First-principles data

An O atom (bonded to 3 Ga; 3.99 Å from the defect) at an O vacancy (charge 0; the missing O was bonded to 3 In and 1 Ga; nearest metals In at 1.7 Å, Ga at 2.1 Å, In at 2.3 Å, In at 2.4 Å and Ga at 3.0 Å) in non-crystalline In-Ga oxide of metal composition In:Ga = 1:2 was studied in HSE06 on r2SCAN geometries (remark: such values missed their lab check; a learned potential made the glass), where its C_Q (e²qQ/h) of ¹⁷O equals 5.29 MHz.

Within HSE06 on r2SCAN geometries, an O atom (bonded to 1 In and 2 Ga; 3.93 Å from the defect) at interstitial H (charge +1; as a hydroxyl; nearest metals Ga at 2.2 Å, Ga at 2.5 Å, In at 2.6 Å, Ga at 2.8 Å and Ga at 3.0 Å) in non-crystalline In-Ga oxide of metal composition In:Ga = 1:5 (remark: such values missed their lab check; a learned potential made the glass) is found to have a C_Q (e²qQ/h) of ¹⁷O of 5.61 MHz.

An O atom (bonded to 1 Ga and 3 Zn; 3.39 Å from the defect) at an O vacancy holding one H (charge +1; as H on metal; the missing O was bonded to 4 Zn; nearest metals Zn at 2.0 Å, Zn at 2.0 Å, Zn at 2.9 Å, Zn at 2.9 Å and Zn at 3.3 Å) in amorphous oxide with a metal composition of In:Ga:Zn = 1:3:6 was studied in r2SCAN (remark: such values missed their lab check; a learned potential made the glass), where its C_Q (e²qQ/h) of ¹⁷O equals 3.11 MHz and its asymmetry parameter η of the electric field gradient tensor equals 0.42.

An O atom (bonded to 3 Ga; 3.87 Å from the defect) at interstitial H (charge -1; as a hydroxyl; nearest metals Zn at 2.5 Å, Ga at 2.5 Å, Zn at 2.5 Å, Ga at 2.6 Å and Ga at 3.0 Å) in non-crystalline Ga-Zn oxide of metal composition Ga:Zn = 1:1 was studied in r2SCAN (remark: such values missed their lab check; a learned potential made the glass; metals trap two of the electrons; includes a lasting rearrangement of the glass), where its C_Q (e²qQ/h) of ¹⁷O equals 4.82 MHz and its asymmetry parameter η of the electric field gradient tensor equals 0.72.

Within LAK on r2SCAN geometries, an O atom (bonded to 1 Ga and 3 Zn; 3.31 Å from the defect) at an O vacancy (charge +2; the missing O was bonded to 1 Ga and 3 Zn; nearest metals Zn at 2.2 Å, Zn at 2.4 Å, Zn at 2.8 Å, Ga at 2.9 Å and Ga at 3.1 Å) in non-crystalline Ga-Zn oxide of metal composition Ga:Zn = 1:5 (remark: such values missed their lab check; a learned potential made the glass; includes a lasting rearrangement of the glass) is found to have a C_Q (e²qQ/h) of ¹⁷O of 3.84 MHz.

An O atom (neighbours Zn at 1.95 Å (which has 4 O), Zn at 1.98 Å (4 O), In at 2.13 Å (5 O), Zn at 2.21 Å (4 O); 2.35 Å from the defect) at an O vacancy (charge +2; the missing O was bonded to 2 In and 2 Zn; nearest metals In at 2.2 Å, Zn at 2.5 Å, Zn at 2.5 Å, Zn at 2.9 Å and Zn at 3.2 Å) in amorphous oxide with a metal composition of In:Ga:Zn = 5:1:6 was studied in r2SCAN (remark: such values missed their lab check; a learned potential made the glass; includes a lasting rearrangement of the glass), where its C_Q (e²qQ/h) of ¹⁷O equals 2.07 MHz and its asymmetry parameter η of the electric field gradient tensor equals 0.59.

Within r2SCAN, an O atom (of a hydroxyl; neighbours In at 2.11 Å (which has 6 O), Zn at 2.13 Å (5 O); H at 1.008 Å; 1.01 Å from the defect) at interstitial H (charge +1; as a hydroxyl; nearest metals In at 2.5 Å, In at 2.6 Å, Zn at 2.6 Å, In at 2.7 Å and Zn at 2.7 Å) in amorphous In-Ga-Zn oxide (In:Ga:Zn = 5:1:3) (remark: such values missed their lab check; a learned potential made the glass) is found to have a C_Q (e²qQ/h) of ¹⁷O of -4.33 MHz and an asymmetry parameter η of the electric field gradient tensor of 0.63.

Within HSE06 on r2SCAN geometries, an O atom (bonded to 1 In and 2 Ga; 3.72 Å from the defect) at an O vacancy (charge 0; the missing O was bonded to 1 In and 3 Ga; nearest metals Ga at 1.5 Å, Ga at 2.0 Å, Ga at 2.4 Å, In at 2.5 Å and Ga at 3.2 Å) in amorphous oxide with a metal composition of In:Ga:Zn = 1:4:1 (remark: such values missed their lab check; a learned potential made the glass) is found to have a C_Q (e²qQ/h) of ¹⁷O of -6.33 MHz.

Within r2SCAN, an O atom (bonded to 2 In and 1 Zn; 3.81 Å from the defect) at an O vacancy holding one H (charge +1; as H on metal; the missing O was bonded to 4 In; nearest metals In at 2.1 Å, In at 2.2 Å, In at 2.4 Å, In at 2.7 Å and Zn at 3.0 Å) in amorphous oxide with a metal composition of In:Ga:Zn = 2:1:3 (remark: such values missed their lab check; a learned potential made the glass) is found to have a C_Q (e²qQ/h) of ¹⁷O of 4.66 MHz and an asymmetry parameter η of the electric field gradient tensor of 0.45.

An O atom (bonded to 4 In at 2.10 to 2.49 Å) in non-crystalline In-Zn oxide of metal composition In:Zn = 5:1 (no defects, quench #6) was studied in LAK on r2SCAN geometries (remark: such values missed their lab check; a learned potential made the glass), where its C_Q (e²qQ/h) of ¹⁷O equals -2.93 MHz.

An O atom (bonded to 3 In and 1 Zn; 2.58 Å from the defect) at an O vacancy (charge +2; the missing O was bonded to 2 In and 2 Zn; nearest metals Zn at 2.1 Å, In at 2.3 Å, Zn at 2.5 Å, In at 3.0 Å and In at 3.6 Å) in non-crystalline In-Zn oxide of metal composition In:Zn = 1:1 was studied in r2SCAN (remark: such values missed their lab check; a learned potential made the glass; includes a lasting rearrangement of the glass), where its C_Q (e²qQ/h) of ¹⁷O equals 1.37 MHz and its asymmetry parameter η of the electric field gradient tensor equals 0.85.

Within HSE06 on r2SCAN geometries, an O atom (bonded to 2 In and 2 Zn; 3.15 Å from the defect) at an O vacancy holding one H (charge -1; as H on metal; the missing O was bonded to 4 In; nearest metals In at 1.7 Å, In at 2.4 Å, In at 2.5 Å, In at 2.5 Å and Zn at 2.8 Å) in amorphous In-Zn oxide (In:Zn = 2:1) (remark: such values missed their lab check; a learned potential made the glass; it may ionize in a larger cell; metals trap two of the electrons, and in HSE06 such forms are almost never as stable as charge +1; includes a lasting rearrangement of the glass) is found to have a C_Q (e²qQ/h) of ¹⁷O of 1.28 MHz.